crystal; symmetry; system; functional; remark; result
orthorhombic HfSn2SiO8; Cmmm; N at the O position (next to 1 Si), 1-in-16 replacement; GGA-PBEsol; doubtful; largest atomic spin magnetic moment 0.546 μB
tetragonal CoPtAl2 (110) surface; P4/mmm; 8.5-Å-thick slab; GGA-PBE; -; surface formation energy 1.40 J m-2